{"compound": "α-cristobalite SiO2(101) surface with 4.9 single silanol groups per nm²", "system": "band of the torsion of OH bonded to Hf (one mode per cell) at the reacting site after the step Hf-O-H* + Hf(NMe2)4 → Hf-O-Hf(NMe2)3* + HNMe2 (earlier: HfCl4 binds at O-H and loses Cl as HCl, then H2O replaces the grafted group's Cl with OH, releasing HCl (three times)), 1.6 nm² cell", "method": "rev-vdW-DF2", "remark": "such values missed their lab check in r2SCAN+rVV10; the product may have lower forms; less sure, as it couples to atoms that were held", "harmonic frequency [cm⁻¹]": 308}
{"compound": "hydroxylated (001) face of monoclinic-phase HfO2 bearing 7.6 bridging OH groups per square nanometer", "system": "C atom (bonded to 3 H and C; 2.5 Å above the adsorbate-free surface's top heavy atom) of intact adsorbed acetylacetone (enol), coverage 0.95 per nm²", "method": "r2SCAN+rVV10", "remark": "at best metastable, as a reacted form is lower", "bond length d(C-H) [Å]": 1.09, "bond distance R(C–C) [Å]": 1.50}
{"compound": "Si(110) with all top-layer Si atoms singly H-terminated", "system": "reaction Si-H* + Si2Cl6 → Si-Si(SiCl3)Cl2* + HCl (ligand exchange on a hydrogen-ended surface; SiCl3 = trichlorosilyl), 1.25 nm² cell", "method": "HSE06-D3(BJ)//r2SCAN+rVV10", "remark": "not checked against measurements", "activation energy from the adsorbed state [eV]": 2.49, "TS energy relative to isolated reactants [eV]": 1.94, "backward activation energy from the adsorbed product complex [eV]": 1.74, "maximum rise in energy from any state to a later one on the full reaction and desorption profile [eV]": 2.49}